Calculated properties

crystal & symmetry & functional & result \\
\hline
ordered Sn1.5Ge0.5O3 & R3 & HSE & theoretical E_g^dir 3.70 eV; theoretical E_g (with SOC) 3.42 eV \\
cesium lanthanum iridium oxide (Cs10LaIr9O30) & R-3m & r²SCAN & magnetic moment 0.00 μB/atom \\
La4GeN2 & Cmcm & r²SCAN & bulk elastic modulus 77 GPa \\
RuSbI(210) surface & P213 & r2SCAN+rVV10 & surface energy 1.17 J m-2 \\
Hg2S3O4 & P21/m & r2SCAN+rVV10 & magnetic moment 0.00 μB/atom \\
intermetallic CaNi5In & R-3m & r²SCAN & rigidity modulus 55 GPa; Young's modulus 145 GPa \\
LuNbO4 & C2/m & r²SCAN & ρ_calc 6.18 g/cc; signed distance to the hull of all other phases (positive above) 91 meV per atom; cohesive energy 6.99 eV/atom \\
ScSbS3 & P21/m & DD-RSH-CAM with spin-orbit coupling & theoretical smallest vertical gap relative to the band gap E_g, both from DD-RSH-CAM 0.42 eV \\
lanthanum titanium tantalum nitride (LaTi3TaN5) & Pmmn & r²SCAN & formation enthalpy -1.68 eV/atom \\
Sn2Cd2SbAs3(31-1) surface & C2 & r2SCAN+rVV10 & surface energy 0.64 J m-2 \\
ordered Cd0.25Zn0.75O & R3m & r2SCAN+rVV10 & ρ_calc 6.08 g/cc; signed distance to the hull of all other phases (positive above) 44 meV per atom; cohesive energy 3.73 eV/atom \\
cesium bismuth hafnium oxide (Cs5BiHfO3) & P21/m & r2SCAN+rVV10 & ρ_calc 5.72 g/cc; signed distance to the hull of all other phases (positive above) 15 meV per atom; cohesive energy 4.02 eV/atom \\